First-principles data

CaF<sub>2</sub> (space group Fm-3m, cubic), Co at an interstitial site by r2SCAN meta-GGA (remark: a lower state may be missing) => m<sub>loc</sub>(Co), q = +3, PAW-sphere projection 3.13 μ_B, m<sub>loc</sub>(Co), q = +2, PAW-sphere projection 2.72 μ_B, m<sub>loc</sub>(Co), q = +1, PAW-sphere projection 1.93 μ_B, m<sub>loc</sub>(Co), q = 0, PAW-sphere projection 2.29 μ_B, m<sub>loc</sub>(Co), q = -1, PAW-sphere projection 1.72 μ_B, m<sub>loc</sub>(Co), q = -2, PAW-sphere projection 0.97 μ_B